Calculated properties

Si(100)-(2×1), with one NH2 and one H on each dimer, and every NH2 on the same side of the row, reaction N-H* + SiMe3(NMe2) → N-SiMe3* + HNMe2 (first ligand exchange), 1.18 nm² cell by ωB97M-V//r2SCAN+rVV10 (remark: not checked against measurements) → E$_{ads}$ of the unreacted molecule (negative = bound) -0.54 eV, E$_{rxn}$ (separated products vs. separated reactants) -0.40 eV, energy change from separated reactants to products still adsorbed on the surface -0.84 eV, product desorption energy 0.44 eV